With HSE06@PBE, we obtain for an isolated sheet of MoSSe (+1.6% uniaxial strain in its plane, at right angles to a shortest lattice vector, other dimensions held) a theoretical minimum direct energy gap of 2.159 eV.
Calculations on Al4AsSb3 (Amm2) with PBE0 yield a theoretical minimum direct energy gap of 1.833 eV.